Computed values

The 14 O atoms (those within 4 Å of the defect) at an O vacancy (charge 0; the missing O was bonded to 1 Ga and 3 Zn; nearest metals Zn at 1.7 Å, Zn at 1.8 Å, Ga at 1.8 Å, Zn at 2.6 Å and In at 3.4 Å) in InGaZnO4 with an amorphous structure was studied in DFT-r2SCAN (remark: not checked against measurements; a learned potential made the glass), where its mean initial-state O 1s core-level shift (CLS) in binding energy vs. the same atoms without the defect equals -0.04 eV.